Ti$_{2}$RhCu$_{2}$Ge$_{2}$Si$_{2}$ (P4/nmm); r²SCAN; atomic volume: 14.5 Å^3/atom
CdGaTe$_{2}$I (Cm); r2SCAN+rVV10; atomic volume: 34.3 Å^3/atom